Calculated properties

With r2SCAN meta-GGA, we obtain for a neutral Pt vacancy in Zr2PtPdAl2 (space group P-6m2) (36-atom cell) a density of states N(E) averaged over approximately EF ± 0.4 eV of 0.577 states/eV per atom.